The etch step (*CH2)2(*O)SiF + HF(g) + NH3(g) → (*CH2)(*O)SiF2 + *CH3 + NH3(g) (HF breaking the Si-C back bond, with NH3 as the proton's relay; CH2 in place of two of the site's O neighbours) on hydroxylated low-cristobalite SiO<sub>2</sub>(101) with 4.9 non-geminal silanols per nm² (1.63 nm² surface cell) was studied in r2SCAN+rVV10 (remark: the saddle covers only a later part of the step), where its zero-point correction to the activation barrier from the adsorbed state equals -0.09 eV and its ZPE(TS) − ZPE(separated reactants) equals 0.13 eV.